Computed values

Compound & Symmetry & Case & lab value & Functional & Remark & Result \\
\hline
WPBr & P-6m2 & at 1 GPa & - & r²SCAN+rVV10 & - & volume per atom 18 Å³ per atom \\
LiFeS2 & C2/m & -1.5% biaxial strain in the (001) plane & - & PET-OMat-S (machine-learned potential) & - & volume per atom 14 Å³ per atom \\
KEuHfNbO$_6$ & P4$_2$/mmc & - & - & SevenNet-0 (machine-learned potential) & - & bulk modulus B 166 GPa \\
Ir$_3$PdGeSi$_3$ & Pm & - & - & PET-OMat-S (machine-learned potential) & - & Hill shear modulus 77.08 GPa; aggregate Young's modulus Y (VRH) 202.8 GPa \\
6H-SiC & - & (0001) biaxial strain, ε = -1.6% & unstrained SiC (cubic, F-43m): smallest direct gap = 6.0 eV (300 K) & GFN1-xTB (tight binding) & - & calculated minimum direct energy gap 2.934 eV \\
PtRhCu$_2$ & C2/m & - & - & SevenNet-0 (machine-learned potential) & - & lowest optical-branch frequency at the BZ center (negative for an imaginary mode) 101.8 1/cm \\
Ga2PSb & P-4m2 & - & - & SevenNet-l3i5 (machine-learned potential) & - & elastic stiffness constant C$_{44}$ 36.11 GPa; ν$_{VRH}$ 0.277; theoretical Vickers hardness (H$_v$, empirical model) 4.564 GPa; polycrystalline longitudinal sound velocity 4.485 km/s; v$_t$ (polycrystal) 2.493 km/s; Debye temperature from elastic wave velocities 282.9 K \\
BaCaPI & Pmm2 & - & - & PBE & - & calculated electronic band gap 0.6 eV \\
TiVO4 & Pmn21 & +4.5% shear strain between [001] and [100] & - & PBE+U & - & magnetic moment per atom 0.2 μB per atom \\
HfO$_2$ & P4$_2$/nmc & (110) biaxial strain, ε = -1.5% & unstrained HfO2 (phase not stated): static permittivity = 25 (298 K) & PBE & - & ε$_s$ 77 \\
AgAu$_3$O$_2$ & R-3m & - & - & PBE+U+D3(BJ) & - & elastic stiffness constant C$_{13}$ 65.55 GPa; elastic stiffness constant C$_{33}$ 89.51 GPa; elastic stiffness constant C$_{44}$ 4.17 GPa; ν$_{VRH}$ 0.444; polycrystalline longitudinal sound velocity 2.697 km/s; v$_t$ (polycrystal) 0.856 km/s \\
In$_4$AsSb$_3$ & P-4m2 & at 3 GPa & - & PBE & - & volume per atom 33 Å³ per atom \\
In$_4$AlPSb$_4$ & P4mm & at 8 GPa & - & r2SCAN & doubtful & DOS within ~0.2 eV of E$_F$ 0.454 states/eV per atom \\
Ge2InSbTe5 & P3m1 & +1.6% uniaxial strain along [1-100] & - & rVV10 & - & DOS within ~0.2 eV of E$_F$ 0.337 states/eV per atom; elastic strain energy 1.063 meV atom⁻¹; uniaxial tensile stress (negative in compression) 0.683 GPa \\
TiSiO$_4$ & Pmn2$_1$ & - & - & r2SCAN & - & volume per atom 9 Å³ per atom \\
Pb$_2$SSe & Amm2 & - & - & LDA & - & volume per atom 25 Å³ per atom \\